BaSrBiSbO6 (space group R3) by HSE06 → calculated smallest direct gap 4.033 eV